Calculated properties

optB88-vdW//rev-vdW-DF2 gives the surface reaction SiH2I2* → SiHI2* + H* over NiSi(111) (Ni/Si termination) at an iPr-dad coverage of 0.6 per nm² (1.54 nm² cell, iPr-dad: 1,4-diisopropyl-1,4-diazabutadiene) (remark: the same calculation in rev-vdW-DF2 missed its lab check on clean surfaces' barriers; a lower path, on which other bonds change too, may exist; further bonds break past the saddle) a reverse activation energy relative to the separately adsorbed products of 1.44 eV and an apparent activation barrier, referenced to the gas-phase reactant of -0.72 eV.
DFT-r2SCAN predicts that a Ga atom (neighbours O at 1.78, 1.85 and 1.86 Å; H at 1.57 Å; nearest metal Zn at 2.83 Å; 1.57 Å from the defect) at an O vacancy holding two H (charge 0; as two H on metals; the missing O was bonded to 2 Ga and 1 Zn; nearest metals Ga at 1.7 Å, Zn at 1.8 Å, Ga at 2.1 Å, Ga at 3.0 Å and Ga at 3.3 Å) in amorphous oxide of Ga and Zn in the atomic ratio 2:1 (remark: such values missed their lab check; a learned potential made the glass) has a gallium-71 quadrupolar coupling C_Q of 15.2 MHz and an asymmetry parameter of the nuclear quadrupole interaction of 0.73.
r2SCAN ΔSCF on r2SCAN+rVV10 geometries predicts that a Cl atom (bonded to 3 Zr of the surface) of the adsorbed product of the step SiCl3* → SiCl2* + Cl* (earlier: Si2Cl6 dissociates at its bond to SiCl3; SiCl3 = trichlorosilyl) on clean (-111)-oriented monoclinic ZrO2 surface (coverage 0.75 per nm²) (remark: its lab check passed, but had no case like this; the product may have lower forms) has a Cl 2p3/2 binding energy (referenced to the vacuum level of the adsorbate-free surface, calibrated to one measured line) of 204.23 eV.
DFT-r2SCAN predicts that Tl on Si's site at the 90° Shockley partial in cubic elemental silicon (Fd-3m) (Burgers vector 1/6⟨112⟩, line along ⟨110⟩, glide plane (111), core structure: glide set, with the single-period reconstruction, one defect per 15.4 Å of line) (remark: this method missed its lab check) has a defect–dislocation interaction energy at defect charge q = -1, with attraction counted as positive of 0.75 eV, a defect–dislocation interaction energy at defect charge q = +1, with attraction counted as positive of 0.84 eV and a defect–dislocation interaction energy at defect charge q = 0, with attraction counted as positive of 0.72 eV.
RPBE on r2SCAN+rVV10 geometries gives isolated Re atom on substrate-free 1T-PtSe2 single layer with a cross-layer Se vacancy pair on nearest-neighbour top and bottom sites (remark: the same calculation in r2SCAN+rVV10 missed its lab check; a lower state that displaces an atom of the sheet isn't counted) a binding energy at the most stable site, relative to the free atom (positive = bound) of 4.15 eV.
DFT-r2SCAN gives N interstitial near the SiO2/Si3N4 interface (1.2 Å into the amorphous SiO2 from interface 1, bonded to 1 N at charge +3, bonded to 3 Si at charge -3) (remark: one site in one model; includes a wider rearrangement of the stack; the defect moves or rebonds away from this site; not converged with the cell's size; its depth differs with its charge; the same calculation in HSE06 missed its lab check) a U_eff (q = -2) of -1.48 eV.
DFT-r2SCAN gives the Ga self-interstitial neighboring a P-on-N substitution (Ga(i)–P(N)) in gallium mononitride (net spin 0 μB at charge +3 and 1 μB at charge +2, in a metastable form at charge +2) (remark: one charge is never the lowest (negative U); from an extrapolated curve; such barriers missed their lab check, and real ones can be far lower) a classical activation energy for electron capture at charge +3, from the CC diagram of 0.03 eV, a Marcus barrier height for electron trapping at the defect with charge +3 of 0.01 eV and an activation barrier for capture of a hole at charge +2, Marcus model of 0.44 eV.
DFT-HSE06 predicts that a Si-on-Al substitution neighboring a Mg-on-Al substitution (Si(Al)–Mg(Al)) in theta-aluminum(III) oxide (charge +1, spin 1/2, on the Al site with 4 O at a mean 1.77 Å and the Al site with 6 O at a mean 1.93 Å, about C1 symmetry, nucleus: Mg with 6 O at 1.98 to 2.12 Å, part of the defect, 2.12 Å from the atom with the most spin) (remark: HSE06, which gave the structure, may spread the hole too far) has a C_Q(²⁵Mg) of 5.91 MHz, a nuclear quadrupole coupling asymmetry η of 0.57, a site spin magnetisation (Voronoi-cell integration) of -0.003 electrons, a site-projected net spin of s character (PAW sphere) of -0.001 electrons and a p contribution to the site's PAW-sphere spin magnetisation of -0.001 electrons.
DFT-r2SCAN gives an O atom (neighbours Zn at 1.93 Å (which has 3 O), Zn at 1.93 Å (4 O), Zn at 1.99 Å (4 O), Zn at 2.17 Å (4 O); 3.57 Å from the defect) at an O vacancy holding one H (charge 0; as H on metal; the missing O was bonded to 1 In and 2 Zn; nearest metals Zn at 1.6 Å, In at 2.1 Å, Zn at 2.3 Å, In at 2.9 Å and Zn at 3.4 Å) in amorphous In-Zn oxide (In:Zn = 1:1) (remark: not checked against measurements; a learned potential made the glass; this form is never the stable one in HSE06) an isotropic ¹⁷O hyperfine constant a_iso of -38.3 MHz, a principal value of A(¹⁷O) with the smallest magnitude of -23.8 MHz, a ¹⁷O hyperfine principal value (intermediate in magnitude) of -23.8 MHz and a largest-magnitude principal value of the ¹⁷O hyperfine tensor of -67.2 MHz.
PBE0-D3(BJ)//ωB97X-D3(BJ) gives the gas-phase protolysis Ti(N(CH3)2)3Cp + CH3OH → Ti(N(CH3)2)2(CH3O)Cp + HN(CH3)2 (remark: the same calculation in ωB97M-V missed its lab check on activation energies) a 298 K activation enthalpy for the singlet channel measured from the separated-reactant asymptote of 14.9 kJ/mol.
DFT-r2SCAN predicts that an O atom (bonded to 2 In and 1 Ga; 3.64 Å from the defect) at an O vacancy with one H 2.5 Å away (charge -1; as H on metal; the missing O was bonded to 4 In; the metals nearest to the vacant site are In at 1.9 Å, In at 2.0 Å, In at 2.0 Å, In at 2.4 Å and In at 3.7 Å) in amorphous In-Ga-Zn oxide (In:Ga:Zn = 4:1:1) (remark: not checked against measurements; a learned potential made the glass; the structure isn't a minimum in HSE06; it may ionize in a larger cell; metals trap two of the electrons, and in HSE06 such forms are almost never as stable as charge +1; includes a lasting rearrangement of the glass; without the cell's charged background, about 0.2 eV higher per unit of positive charge; with the core hole its sign may differ) has an O 1s binding energy shift in the initial-state approximation, relative to the O mean in the pristine film of -0.28 eV and a change in the atom's initial-state O 1s binding energy on introducing the defect of -0.04 eV.
PBEsol on r2SCAN geometries gives Be on Ni's site in Ni2Al3 (P-3m1) (rich limits set by the pure elements or spontaneous vacancies, ignoring other compounds) (remark: not checked against measurements) a heat of solution of bulk beryllium at the Ni-rich limit of 1.39 eV and a heat of solution of bulk beryllium at the Al-rich limit of -0.16 eV.